According to DFT-LDA, B31 NiSi has a formation enthalpy of -0.61 eV/atom. As measured, it has a formation enthalpy of -20.5 kcal/mol (298 K).